Calculated properties

r2SCAN+rVV10 shifted to the HSE06 gap predicts that NpK2O2Cl4 (space group C2/m, #12) has a RI at 589 nm (33° from the c axis) of 1.74, a n(589 nm) at 24° from the a axis of 1.76 and a real part of the refractive index for E ∥ b at 589 nm of 1.80.